Computed values

Mn on an Al site at the Σ5 (310)[001] symmetric tilt grain boundary of θ-phase CuAl2, 0.91 nm² per solute atom by RPBE (remark: not checked against measurements) → solute segregation energy to the energetically preferred site from a substitutional site in bulk CuAl2 (negative if bound) -0.35 eV